{"formula": "amorphous phase of In-Ga-Zn-O with 2:1:2 cation stoichiometry", "case": "O atom (bonded to 1 In and 2 Zn; 2.81 Å from the defect) at an O vacancy holding two H (charge +2; as one H on metal and a hydroxyl; the missing O was bonded to 2 In and 1 Zn; nearest metals In at 1.8 Å, Zn at 2.5 Å, Zn at 2.7 Å, In at 2.8 Å and Zn at 3.2 Å)", "xc": "LAK on r²SCAN geometries", "remark": "such values missed their lab check; a learned potential made the glass; the structure isn't a minimum in HSE06; includes a lasting rearrangement of the glass", "quadrupole coupling C_Q of ¹⁷O [MHz]": 4.91}
{"formula": "amorphous Hf2Si2O5N2", "case": "reaction Hf-O + H2 → Hf-H + H-O of one molecule with one Hf-O bond, at one 2.33 Å bond picked as typical, with the attacked Hf bonded to 5 O and 2 N, and the leaving O to 1 Si and 2 Hf at angles of 87° and 108° to the bond", "xc": "PBE0-D3(BJ) on r²SCAN+rVV10 geometries", "remark": "a learned potential made the glass; the attacked bond doesn't fully break", "computed gap of the cell at Γ (at the transition state) [eV]": 5.02, "computed gap of the cell at Γ (in the product) [eV]": 5.04}
{"formula": "amorphous phase of In-Ga-Zn-O with 5:1:6 cation stoichiometry", "case": "O vacancy with one H 3.5 Å away (charge 0; as H on metal; the missing O was bonded to 3 In; the metals nearest to the vacant site are In at 2.0 Å, In at 2.3 Å, In at 2.5 Å, In at 2.8 Å and Zn at 3.4 Å)", "xc": "LAK on r²SCAN geometries", "remark": "not checked against measurements; a learned potential made the glass; it may ionize in a larger cell; this form is never the stable one in HSE06", "standard deviation of the whole ESR pattern from In, Ga and H hyperfine splittings [mT]": 293.6, "standard deviation of the whole ESR pattern from In, Ga and H hyperfine splittings (without the nucleus that adds most) [mT]": 14.0, "participation ratio of the spin (as a share of a cell of about 160 atoms)": 0.053}
{"formula": "InGaZnO4", "sg": "P2/m", "case": "Ga on Zn's site next to W on In's site, with its cations ordered, on the In site with 6 O neighbours at a mean 2.19 Å, net spin 1 μB at charge +3 and 2 μB at charge +2", "xc": "HSE06", "remark": "the pair isn't bound at some charges; such values missed their lab check", "relaxation energy (charge +3, from the geometry of charge +2) [eV]": 0.98, "Huang Rhys factor (charge +3, from the geometry of charge +2)": 22, "effective phonon energy (charge +3, along the +3/+2 configuration coordinate) [meV]": 40, "effective phonon energy (charge +2, along the +3/+2 configuration coordinate) [meV]": 39, "emission width at 0 K (hole capture at charge +2) [eV]": 0.49}
{"formula": "wurtzite gallium mononitride", "sg": "P63mc, #186", "case": "Mn–F defect pair (Mn_Ga–F_N), charge +2, spin 2, about Cs symmetry, nucleus: F with 3 Ga at 2.17 to 2.22 Å and 1 Mn at 2.29 Å, part of the defect, 2.29 Å from the atom with the most spin", "xc": "r²SCAN on HSE06 geometries", "remark": "in a test radical the isotropic part was over 25% off the all-electron value", "isotropic ¹⁹F hyperfine coupling a [MHz]": 89.7, "axial ¹⁹F hyperfine coupling b (A∥ = a + 2b) [MHz]": 14.9}
{"formula": "Ti2CN", "sg": "I41/amd", "case": "Sn migration by the interstitial mechanism, an ordered alloy", "xc": "PBEsol on r²SCAN geometries", "remark": "not checked against measurements", "migration barrier (within the (001) plane) [eV]": 2.94, "migration barrier (in all three dimensions) [eV]": 3.15, "solution energy at the highest saddle (against bulk Sn) [eV]": 15.21}
{"formula": "bare α-Al2O3(1-102) slab", "case": "ordered monolayer of the amine C18H39N (R-NH2 → RNH2*, R = octadecyl), surface density 2.74 molecules per nm², 2 in each cell", "xc": "BEEF-vdW on rev-vdW-DF2 geometries", "remark": "not checked against measurements", "reaction energy per molecule (from the uncoated surface and the gas, negative if favourable) [eV]": -2.47}
{"formula": "bare Rh(111)", "case": "surface Rh atom (bonded to 9 Rh, and to W of the adsorbate; 0.1 Å above the adsorbate-free surface's top heavy atom) beside the adsorbed product of the step WCl5 → WCl4* + Cl*, coverage 1.01 per nm²", "xc": "r²SCAN ΔSCF on r²SCAN+rVV10 geometries", "remark": "its lab check passed, but had no case like this; the product may have lower forms", "core-level Rh 3d5/2 binding energy (from the Fermi level, calibrated to one measured line) [eV]": 307.60, "core-level Rh 3d5/2 binding-energy shift (relative to the substrate's own line) [eV]": 0.38, "initial-state part of the Rh 3d5/2 shift (relative to the substrate's own line) [eV]": 0.08, "final-state (screening) part of the Rh 3d5/2 shift (relative to the substrate's own line) [eV]": 0.30}
{"formula": "clean GaAs(110)", "case": "reaction Mg (adatom) + Ga (top layer) → Mg (top layer) + Ga (adatom) (incorporation of an adatom), 1.35 nm² cell", "xc": "rev-vdW-DF2//r²SCAN+rVV10", "remark": "not checked against measurements", "incorporation energy (negative if favourable) [eV]": -0.37}
{"formula": "bare silicon (100) surface with p(2×2) buckled dimers", "case": "reaction Si(OEt)4 → Si(OEt)3* + OEt* (dissociative adsorption), 1.18 nm² surface cell", "xc": "rev-vdW-DF2//r²SCAN+rVV10", "remark": "not checked against measurements", "adsorption energy before reaction (negative if bound) [eV]": -1.58, "reaction energy (from the separated reactants to the product) [eV]": -2.54, "reaction energy (from the separated reactants to the product, at the best site found) [eV]": -2.67}
{"formula": "amorphous InGaO_x (In/Ga = 1/5)", "case": "In atom (bonded to 6 O; 3.67 Å from the defect) at interstitial H (charge +1; as a hydroxyl; nearest metals Ga at 2.4 Å, In at 2.6 Å, Ga at 2.7 Å, Ga at 2.9 Å and Ga at 3.0 Å)", "xc": "r2SCAN", "remark": "such values missed their lab check, which had only other elements; a learned potential made the glass", "quadrupole coupling C_Q of ¹¹⁵In [MHz]": 248, "field-gradient asymmetry η": 0.82}
{"formula": "aluminium nitride (AlN)", "sg": "P63mc, #186", "case": "ordered substitutional alloy with Te occupying 1/8 of the N sites, hexagonal wurtzite, P3m1-symmetric Al8N7Te cell with no net charge, stretched along [0001], free of lateral and shear stress", "xc": "RPBE", "remark": "the structure may change to another form before the highest stress", "true tensile stress (at 9.1% tensile strain) [GPa]": 10.5, "true tensile stress (at 11.6% tensile strain) [GPa]": 14.4, "true tensile stress (at 14.1% tensile strain) [GPa]": 17.6, "true tensile stress (at 16.6% tensile strain) [GPa]": 19.8, "true tensile stress (at 18.4% tensile strain) [GPa]": 20.3, "true tensile stress (at 19.1% tensile strain) [GPa]": 20.2}
{"formula": "aluminium (Al)", "sg": "Fm-3m, #225", "case": "W solute", "xc": "RPBE on r²SCAN geometries", "remark": "the same calculation in r2SCAN missed its lab check on differences between solutes", "equilibrium activation energy of diffusion by vacancies, from its most stable site [eV]": 2.90}
{"formula": "HfSiO4", "sg": "I41/amd", "case": "Ti on Hf's site next to interstitial H, in its lowest form at each charge", "xc": "r2SCAN", "remark": "not checked against measurements", "lowest principal value of the elastic dipole (positive if it expands the crystal) (charge +1, Fermi level at the valence band top) [eV]": -9.7, "middle principal value of the elastic dipole (positive if it expands the crystal) (charge +1, Fermi level at the valence band top) [eV]": -5.2, "highest principal value of the elastic dipole (positive if it expands the crystal) (charge +1, Fermi level at the valence band top) [eV]": -1.6}
{"formula": "BN", "sg": "F-43m", "case": "Si on B's site next to a vacancy of B, charge 0, spin 1, about Cs symmetry, nucleus: N with 3 B at 1.50 to 1.52 Å, 2.8 Å from the atom with the most spin, mean of 2 alike", "xc": "DD-PBE0 on HSE06 geometries", "isotropic ¹⁴N hyperfine coupling a [MHz]": 22.8, "axial ¹⁴N hyperfine coupling b (A∥ = a + 2b) [MHz]": 12.2, "quadrupole coupling eQVzz/h of ¹⁴N [MHz]": 0.91, "net spin on the atom (in its Voronoi cell) [electrons]": 0.456}
{"formula": "HfO2 (polar orthorhombic, No. 29) doped with Sc and V on 3.12% and 3.12% of the cation sites respectively", "case": "fully relaxed, one Hf30ScVO64 SQS, lowest unconstrained polarization switching pathway found for 32 f.u.", "xc": "r²SCAN+rVV10", "volume per cation site (at the transition state) [Å³]": 33.22, "computed band gap (at the transition state) [eV]": 2.6}
{"formula": "gaseous BMe2(SiMe3)", "case": "name: dimethyl(trimethylsilyl)borane", "xc": "ωB97M-V//ωB97X-D3(BJ)", "change in the cation's energy on relaxing from the neutral's geometry [eV]": -0.90}
{"formula": "1T-PtSe2-monolayer-supported Sn2 cluster", "case": "adsorption only, no surface reaction", "xc": "rev-vdW-DF2", "remark": "the same calculation in r2SCAN+rVV10 missed its lab check", "energy of the heaped or upright form less the flat-lying form [eV]": 0.94}
{"formula": "AlSb (space group F-43m) doped with O to 1.1×10²¹ cm⁻³ (6.25% substitution of Sb)", "case": "dopants neutral and periodically arranged, cell fixed at undoped r2SCAN+rVV10, Wyckoff site symmetry 3m, no SOC", "xc": "LAK on r²SCAN geometries", "remark": "not checked against measurements", "computed mean energy of the minority-spin impurity band in the gap (above the valence band edge) [eV]": 1.19, "computed bottom of the minority-spin impurity band in the gap (above the valence band edge) [eV]": 0.68, "computed top of the minority-spin impurity band in the gap (above the valence band edge) [eV]": 1.37, "filling of the minority-spin impurity band in the gap [%]": 0.0, "share on O of the minority-spin impurity band in the gap [%]": 8, "share on O's neighbors of the minority-spin impurity band in the gap [%]": 26}
{"formula": "hydroxylated (101) face of α-cristobalite SiO2 with 4.9 OH nm⁻² present as single silanols", "case": "band of the O-H stretch of weakly hydrogen-bonded OH bonded to Si (3 modes per cell) at the reacting site before the step La-O-H* + HfCl4 → La-O-HfCl3* + HCl (earlier: LaCp3 binds at O-H and loses Cp as CpH, then H2O replaces the grafted group's Cp with OH, releasing CpH (twice)), 1.6 nm² supercell", "xc": "PBEsol", "remark": "other bonds also changed, which the equation doesn't show", "mean length of the stretching bonds [Å]": 0.977}
{"formula": "breaking of the Zr-O bond in a cluster model of ZrO2, Zr(OH)3-OZr(OH)3, on reaction with H3PO4 in the aqueous phase", "case": "4 added explicit waters, c(etchant) = 1 mol/L, via initial addition of the new group to the metal", "xc": "LC-ωPBE-D3(BJ)/SMD//B3LYP-D4", "remark": "this method missed its lab check; the change with temperature is unreliable; a lower path may exist; the metal has fewer neighbors than in many solids, so may react far more easily than its film; the metal may hold too few waters; ωB97M-V's barriers on metals are below measured ones; forms with a further bridge, which can be much lower, were left out", "log10 of the Eyring rate per bond in s⁻¹ (80 °C, 1 mol/L of etchant)": 3.8, "log10 of the Eyring rate per bond in s⁻¹ (160 °C, 1 mol/L of etchant)": 5.4}
{"formula": "amorphous InZnO_x (In/Zn = 1/5)", "case": "O atom (bonded to 4 Zn; 2.99 Å from the defect) at an O vacancy holding one H (charge -1; as H on metal; the missing O was bonded to 1 In and 3 Zn; nearest metals Zn at 1.8 Å, Zn at 2.0 Å, Zn at 2.2 Å, In at 2.7 Å and Zn at 3.0 Å)", "xc": "r2SCAN", "remark": "such values missed their lab check; a learned potential made the glass; it may ionize in a larger cell; metals trap two of the electrons, and in HSE06 such forms are almost never as stable as charge +1; includes a lasting rearrangement of the glass", "quadrupole coupling C_Q of ¹⁷O [MHz]": -2.02, "field-gradient asymmetry η": 0.57}
{"formula": "elementary step N2O(ad) → N2(ad) + O(ad) on acac-modified Ru(0001) (ligand density 2.5 nm⁻²)", "case": "1.59 nm² cell, acac: acetylacetonate", "xc": "r²SCAN+rVV10//rev-vdW-DF2", "remark": "the same calculation in rev-vdW-DF2 missed its lab check on clean surfaces' barriers; the clean surface's value is doubtful; the clean surface's cell may differ in width", "energy of the transition state less that on the clean surface, both relative to the gas [eV]": -0.05}
{"formula": "the aqueous cleavage of the Si-N bond of Si(SiH3)2(NH2)-NHSiH3 (a cluster model of silicon-rich nitride) by OH⁻", "case": "3 further explicit waters, etchant at 1 mol/L, associative path", "xc": "LC-ωPBE-D3(BJ)/SMD//B3LYP-D4", "remark": "this method missed its lab check; in ωB97M-V/SMD it lies below a neighboring minimum, so is no barrier from that side", "Gibbs energy of the fourth transition state relative to the separated reactants (H transfer, 25 °C) [kJ/mol]": 44.5}